Simulation summary

According to HSE06-D3(BJ)//r2SCAN+rVV10, the reaction N-SiH2(NHtBu)* + NH2 → N-SiH(NHtBu)* + NH3 (hydrogen abstraction by a radical; following N-H* + SiH2(NHtBu)2 → N-SiH2(NHtBu)* + tBuNH2; the grafted Si is bonded to one NH of the surface) on β-Si3N4(0001) with NH2 at 6.0 × 10¹⁴ cm⁻² and NH at 6.0 × 10¹⁴ cm⁻² (simulation box cross-sectional area: 1.50 nm2) has a calculated pre-reaction bandgap of the thin slab with surface states included of 4.18 eV, an energy of the slab's highest occupied state with respect to vacuum prior to reaction of -4.97 eV, an E_LUMO − E_vac of the slab before reaction of -0.79 eV, a calculated band gap E_g of the thin slab with surface states at the transition-state geometry of 2.79 eV, a calculated electronic gap of the thin slab model with its surface states following the reaction and release of any volatile product of 2.78 eV and a position of the slab's highest filled level on the vacuum scale following the reaction and release of any volatile product of -4.42 eV. According to r2SCAN+rVV10, the etch step (*Si)GeF3 → *SiF + GeF2(g) (GeF2 leaving) on Si(111), with one H on each top Si atom (1.15 nm² cell) (remark: its k-points omit Γ, so the gap may be too wide) has a calculated energy gap E_g of the thin slab with its surface states at the transition state of 1.38 eV and a calculated gap between the highest occupied and lowest unoccupied levels of the thin slab, surface states included, after the step and loss of any gaseous product of 1.42 eV. At the HSE06-D3(BJ)//r2SCAN+rVV10 level, the etch step (*O)SiF3 + HF(g) + H2O(g) → *OH + H2O(g) + SiF4(g) (HF breaking the last Si-O back bond, with H2O as the proton's relay; once the site has reacted with 2 HF) on SiO2 (amorphous, free surface OH: 1.4 nm⁻²) (Si center with bond distances of 1.56, 1.57 and 1.58 Å to F and 1.59 Å to O before reaction, 1.59 Å bond cleaved, 1.45 nm² simulation cell) (remark: one patch of a glass that a learned potential made; one site of one small amorphous model; the surface is metastable, as it has a lower form) shows a calculated pre-reaction bandgap of the thin slab with surface states of 6.79 eV, an energy of the highest occupied state of the initial slab, referenced to vacuum of -8.91 eV, a vacuum-aligned LUMO level of the starting slab of -2.13 eV, a calculated gap between the highest occupied and lowest unoccupied levels of the thin slab, surface states included, after the step and loss of any gaseous product of 6.73 eV, a highest occupied orbital energy ε_HOMO of the slab relative to E_vac (post-step, any volatile product removed) of -8.67 eV and a vacuum-referenced energy of the slab's lowest unoccupied state after reaction and desorption of any volatile product of -1.94 eV.